Calculated properties

IrCo$_3$ (space group #36) by PBE => magnetic moment 1.32 μ_B/atom
GaAl2PAs2 (space group I-4m2) by GFN1-xTB (tight binding) (remark: without LO-TO splitting) => top zone-centre optical mode 390 cm-1